First-principles data

Crystal	Case	Theory	Remark	Binding energy (positive if bound) relative to interstitial F 8.6 Å into the In0.5Ga0.5As (Fermi level at the VBM of In0.5Ga0.5As) [eV]	Binding energy (positive if bound) relative to interstitial F 8.6 Å into the In0.5Ga0.5As (Fermi level at mid-gap of In0.5Ga0.5As) [eV]	Binding energy (positive if bound) relative to interstitial F 8.6 Å into the In0.5Ga0.5As (Fermi level at the CBM of In0.5Ga0.5As) [eV]
As dangling bond (backed by one Al, one Ga and one In) with added F near the interface of Al2O3 on As-terminated In0.5Ga0.5As(001)	1.1 Å into the In0.5Ga0.5As from interface 1, the upper As-terminated (001) face of In0.5Ga0.5As against Al2O3	DFT-r2SCAN	one site in one model; the site was built around H, so may be tight; a lower structure may be missing; the passivant doesn't stay bonded at the defect; the defect moves or rebonds away from this site; not checked against measurements	2.11	2.11	2.11